First-principles data

[DFT (PBEsol)] MnAs (manganese monoarsenide) (Pnma, no. 62), (001) facet, 8.9 Å film: surface energy σ = 1.65 J m-2
[DFT (PBE)] Ta4WC5(010) surface (Immm, no. 71), 6.6 Å film (remark: doubtful: it includes the strain energy of another functional's geometry): surface energy σ = 1.55 J m-2